Simulation summary

PBEsol on HSE06 geometries gives a Zn substitutional paired with the Ni interstitial in c-Si (charge -1, spin 1/2, about Cs symmetry) a sum of Ni atomic spin populations of 0.15 electrons, a sum of Si atomic spin populations of 0.77 electrons and a sum of Zn atomic spin populations of 0.08 electrons.
HSE06 predicts that a Ni dopant on an Y site in cubic O$_{3}$Y$_{2}$ (charge -1, spin 1, on the Y site with 6 O at a mean 2.28 Å, about S6 symmetry) has a sum of Ni atomic spin populations of 1.77 electrons, a sum of O atomic spin populations of 0.21 electrons and a sum of Y atomic spin populations of 0.01 electrons.